HISS+SOC run on In3NiCo2 (C2/m) finished: density of states within about 0.2 eV of the Fermi energy = 0.302 states/eV per atom